Calculated properties

| formula | symmetry | case | functional | remark | result | lab value |
|---|---|---|---|---|---|---|
| AgGe2SbTe4(01-18) surface | No. 160 | - | r2SCAN+rVV10 | may be polar | surface energy γ 0.48 J m⁻² | - |
| calciborite (calcium metaborate) | - | - | DFT (r2SCAN) | - | density 2.88 g/cm^3; energy relative to competing phases -10 meV/atom; cohesive energy (E_coh) 6.62 eV per atom | density = 2.88 g/cm³ (calciborite, measured specific gravity) |
| tin tungstate | No. 52 | temperature: 900, bands: hse06, carriers: electrons, doping: 19 | AMSET without the carriers' screening of phonons (r2SCAN's bands fitted to HSE06's, with spin-orbit coupling) | - | μ_n at 900 K from AMSET 1 cm²/Vs; μ_e (AMSET, 900 K, second-best axis) 1 cm²/Vs; Fröhlich scattering fraction for electrons in the impurity-free crystal at 900 K 89 %; intrinsic electron–polar-phonon scattering rate at 900 K 819.6 per ps; electron mobility at n = 10¹⁹ cm⁻³ and 900 K (AMSET) 1 cm²/Vs; AMSET n-type conductivity at 900 K for n = 10¹⁹ cm⁻³ 2 S/cm | - |
| Re2W5Ti | No. 166 | - | DFT (r2SCAN) | - | ΔE_f -0.16 eV per atom | - |
| PtNiO3 | No. 12 | - | r2SCAN+U | - | density 8.67 g/cm^3; energy relative to competing phases 85 meV/atom | - |
| V3Ti2O10 | No. 31 | - | r2SCAN+U | the magnetic order is undecided | maximum local magnetic moment 0.82 μ_B; magnetization 0.00 T; energy of the lowest non-ferromagnetic order relative to the ferromagnetic state 0.0 meV per magnetic atom | - |
| CoLi4H5 | No. 87 | - | DFT (r2SCAN) | - | ΔE_f -0.38 eV per atom | - |
| PbGe2Te3 | No. 156 | temperature: 300 | r2SCAN+rVV10 | - | largest principal value of the r2SCAN BTE lattice thermal conductivity tensor at room temperature 1.25 W/(m K); isotopically pure average lattice thermal conductivity at room temperature (r2SCAN, BTE) 1.09 W/(m K); Γ_4ph/Γ_total of heat-carrying phonons at room temperature (r2SCAN, BTE) 14.0 %; cutoff MFP giving half of the total lattice thermal conductivity at room temperature by the BTE with the r2SCAN meta-GGA 6.4 nm; a-axis lattice thermal conductivity at room temperature (r2SCAN, phonon BTE) 1.25 W/(m K); κ_ph(300 K) parallel to b from the Peierls–Boltzmann equation at the r²SCAN level 1.25 W/(m K) | - |